r2SCAN meta-GGA run on low-density amorphous structure of InGaZnO₄ at 5.53 grams per cubic centimetre, O atom (bonded to 1 In, 1 Ga and 1 Zn; 3.03 Å from the defect) at interstitial H (charge -1; as a hydroxyl; nearest metals Ga at 2.4 Å, In at 2.6 Å, In at 2.8 Å, Ga at 2.8 Å and In at 2.8 Å) (remark: not checked against measurements; a learned potential made the glass; the structure isn't a minimum in HSE06; metals trap two of the electrons, and in HSE06 such forms are almost never as stable as charge +1; includes a lasting rearrangement of the glass; without the cell's charged background, about 0.2 eV higher per unit of positive charge; with the core hole its sign may differ) finished: initial-state O 1s binding-energy shift (relative to its element's mean in the defect-free film) = -0.55 eV, initial-state O 1s binding-energy shift (relative to the same atom without the defect) = -0.27 eV